First-principles data

When FeCoAl (P3m1) is calculated with DFT (PBEsol), the total magnetic moment per atom is 0.73 μ_B/atom. When AlB2-type TaB2 (P6/mmm) is calculated with HSE06 hybrid DFT, the calculated band-gap energy is 0.00 eV. When TaB2 (P6/mmm) is measured, the band gap is 0 eV (metallic, no gap). When HfSn4Se10 (P-3m1) (+0.75% biaxial strain in the (0001) plane) is calculated with HSE06@PBE, the calculated band-gap energy is 1.20 eV. We ran r2SCAN meta-GGA on Au4GeSb3 (Pm-3m) and found that its V/N is 22.4 Å³/atom. We ran DFT (PBEsol) on LaMgPO (R-3m) and found that its V/N is 19.3 Å³/atom. We ran r2SCAN meta-GGA on YGaCO (R-3m) (on the lattice of YAlCO) and found that its average nearest-neighbour interatomic distance is 2.077 angstrom and its first-shell ⟨d⟩ at the Ga site is 1.908 angstrom. When V2MoO8 (C2/m) is calculated with r2SCAN meta-GGA, the unit-cell edge length a is 19.23 angstrom, the length of lattice vector b is 3.714 angstrom, the lattice constant c is 3.850 angstrom, the density is 3.936 g/cc, the average nearest-neighbour interatomic distance is 1.768 angstrom and the conventional unit-cell parameter β is 90.23 degrees. We ran PET-MAD-S 1.6 (machine-learned potential) on In2Al4As5Bi (P3m1) and found that its C44 is 25.74 GPa, its ν_VRH is 0.282, its polycrystalline longitudinal elastic wave velocity v_l is 4.523 km/s, its transverse elastic wave velocity in the polycrystal is 2.493 km/s and its Debye temperature from elastic wave velocities is 278.6 K. We ran RPA@r2SCAN on WOBr4 (I4) and found that its formation enthalpy is -1.00 eV atom⁻¹. Experiment gives it a formation enthalpy of -130.1 kcal/mol (298 K). When C22H12N2O2S (P-1) (pressure: 1 GPa) is calculated with rVV10, the longest H–X distance (X = first-shell neighbor) is 1.091 angstrom and the ΔV/V_0 is -5.746 %. When Hf4MnRh3 (P4/mmm) is calculated with r2SCAN-L, the DOS within ~0.2 eV of E_F is 0.618 states/eV per atom. When Tl4WO5 (I4) is calculated with MGGAC, the calculated direct gap E_g,dir is 2.409 eV. We ran r2SCAN meta-GGA on Cu2HgSnS4 (C2) and found that its V/N is 21.3 Å³/atom. When C9H5N (P-1) is calculated with HSE06+D3(BJ) (remark: doubtful), the m_e* is 1.86 m₀. We ran HSE06 hybrid DFT on YMn3Ga9 (C2/m) (remark: doubtful: it includes the strain energy of another functional's geometry) and found that its formation enthalpy is -0.09 eV atom⁻¹. We ran mBEEF on HfZr3CN2 (Imm2) (remark: doubtful: it includes the strain energy of another functional's geometry) and found that its formation enthalpy is -1.37 eV atom⁻¹. We ran DFT-LDA on CoCuAl (Imma) and found that its DOS within ~0.2 eV of E_F is 1.061 states/eV per atom, its spin polarization around the Fermi energy is -61.72 % and its maximum atom-resolved spin moment is 0.904 μB. We ran DFT (PBEsol) on La4ZnAg5 (Amm2) (remark: without LO-TO splitting) and found that its highest optical phonon frequency at Γ is 171 cm⁻¹. When B1 CdTe (+1.5% biaxial strain parallel to (111)) is calculated with r2SCAN meta-GGA, the unit-cell edge length a is 6.116 angstrom, the density is 6.974 g/cc, the average nearest-neighbour interatomic distance is 3.058 angstrom, the min. Cd–1NN distance is 3.058 angstrom, the longest Cd–X distance (X = first-shell neighbor) is 3.058 angstrom and the lattice strain Δd/d_0 of the (111) planes is -1.505 %. In the lab, unstrained CdTe (F-43m) shows a density of 5.86 g/cm³ (300 K). We ran PET-OMat-S (machine-learned potential) on Ti2Nb3Co5 (P4/mmm) (using the Ti2Nb3Ru5 cell parameters) and found that its Hill shear modulus is 25.08 GPa, its polycrystalline Young's modulus (Hill) is 69.97 GPa, its C11 is 161.8 GPa, its C12 is 80.49 GPa, its C13 is 144.8 GPa and its C33 is 183.0 GPa. We ran HSE06 hybrid DFT on Pd2Sn3 (P63/mmc) (-1.5% biaxial strain parallel to (10-10)) and found that its calculated band-gap energy is 0.00 eV. When TiNi2Si6 (P-3m1) is calculated with PBEsol+DMFT, the largest paramagnetic-state d-shell local moment at long times is 0.160 μB, the largest instantaneous d-shell magnetic moment is 1.647 μB and the quasiparticle mass enhancement is 1.098. When Ag2MoBr6 (R-3) is calculated with BEEF-vdW (remark: doubtful: it includes the strain energy of another functional's geometry), the formation enthalpy is -0.59 eV atom⁻¹. When CsVBr6 (F-43m) is calculated with r2SCAN meta-GGA (remark: doubtful), the m_e* is 1.87 m₀.